| crystal | functional | energy difference ΔE with respect to the starting configuration [eV] |
|---|---|---|
| Si: the Si(001) surface with 1 As, 2 B and 2 H added, structure b813aa | PBEsol | -1.05 |